Simulation summary

## tetragonal MnCoB<sub>2</sub> in I-4m2
PET-OMat-S (machine-learned potential) results
K<sub>0</sub>: 280 GPa

## rhombohedral Sn<sub>3</sub>Si<sub>7</sub> in R3m, (0001) biaxial strain, ε = -1.6%
PBEsol results
lowest zone-center optical phonon frequency (negative if imaginary): 42.91 cm⁻¹

## tetragonal Li<sub>4</sub>ReO<sub>4</sub> in I4/m
CHGNet 0.3.0 (machine-learned potential) results
remark: doubtful: it relaxed to a cell whose proportions differ from the given one's by over 8%; without LO-TO splitting
top zone-centre optical mode: 788 cm⁻¹

## monoclinic PtPdTe<sub>4</sub> in P2/m, (001) biaxial strain, ε = +1%
PBEsol results
longest Pt–neighbour distance in the first coordination sphere: 2.703 angstrom
ε<sub>⊥</sub> (normal to the (001) plane): -0.763 %